Simulation summary

Formula; Symmetry; System; experiment; Theory; Remark; Result
SnPtSe4; P-3m1, no. 164; bismuth-on-selenium substitution (BiSe) (next to 3 Sn), site fraction 1/16; -; DFT-LDA; doubtful: it includes the strain energy of another functional's geometry; substitution energy 1.2 eV
CdI2-type magnesium bromide; -; sheet, 4L; -; PBE+D3(BJ); -; electron affinity 2.7 eV
Ni3Sn; Pmmn, no. 59; (100) surface, 6.4-Å-thick slab; -; DFT (PBE); doubtful; density of states within about 0.2 eV of the Fermi level 1.210 states/eV per atom
rocksalt zirconium monocarbide; Fm-3m, no. 225; neutral zirconium-site vacancy (VZr), 32-atom simulation cell; -; DFT (PBEsol); -; "mean outward shift of the defect site's first shell of neighbours 0.100 Å; largest shift of a host atom 0.100 Å"
AuCu4; R-3m, no. 166; (10-11) surface, 4.6-Å-thick slab; -; r2SCAN+rVV10; -; work function 4.7 eV
ZnInAlO4; R3m; (11-20) surface, 4.9 Å film; -; r2SCAN meta-GGA; -; surface energy 1.4 J/m²
In2GaP3; I-4m2; (100) surface, 4.0 Å film; -; DFT (PBEsol); -; computed smallest direct gap 1.470 eV
SnPtS2Se2; P3m1, no. 156; antimony-on-sulfur substitution (SbS) (site 2 of 2), site fraction 1/8; -; HSEsol; -; computed gap between filled and empty levels 0.000 eV
ZrPtP2F2; Pm, no. 6; sheet, 2L; -; DFT-LDA; doubtful; work function 5.0 eV
wurtzite magnesium telluride; -; neutral tellurium-site vacancy (VTe), supercell of 36 atoms, under tellurium-rich conditions; -; DFT-LDA; doubtful: it includes the strain energy of another functional's geometry; defect formation energy 3.5 eV
SnSi3O8; C2, no. 5; neutral silicon interstitial (Si_i), 24-site supercell, all Δμ = 0 relative to the elemental phases; -; DFT (PBEsol); doubtful; defect formation energy 0.7 eV
NiPSe2S; -; sheet; -; DFT (PBE); "not the ground state; doubtful: the cell and its end members may not have kept one structure"; energy of mixing from NiPS3 and NiPSe3 as such sheets 4.309 meV/atom
Al3NP2; Pm, no. 6; -; -; TPSS; doubtful: it includes the strain energy of another functional's geometry; energy of formation -0.7 eV per atom
rocksalt zirconium mononitride; -; (110) surface, 9.7-Å-thick slab; ZrN (Fm-3m): work function = 3.9 eV; DFT (PBE); -; work function 2.8 eV
TaNbP2; Pc, no. 7; -; -; DFT (PBEsol); -; lowest optical phonon at the zone centre (negative if imaginary) 136.3 cm⁻¹
YBi2SbS6; Cm; sheet, 1 layer; -; PBE+D3(BJ); doubtful; ionization potential 5.9 eV